Simulation summary

Q: What does r2SCAN give for Na in an interstitial position (Na_i) in zinc-blende GeSi [F-43m] (ordered host, defect in charge state +1)?
A: The Na–Ge interatomic distance (4 closest Ge neighbours) is 2.55 Å, the Na–Ge stretching force constant for the 4 nearest Ge neighbors is 4.2 eV/Å², the Na–Si interatomic distance (6 closest Si neighbours) is 2.83 Å and the Na–Si stretching force constant for the 6 nearest Si neighbors is 1.8 eV/Å².

Task: estimate the r2SCAN result for interstitial Na in diamond-cubic Ge [Fd-3m] (charge +1).
Answer: Na–Ge interatomic distance (4 closest Ge neighbours) 2.61 Å, Na–Ge stretching force constant for the 4 nearest Ge neighbors 3.8 eV/Å², distance from Na to each of its 5th through 10th closest Ge neighbors 2.89 Å and Na–Ge stretching force constant for the 5th to 10th nearest Ge atoms 1.6 eV/Å²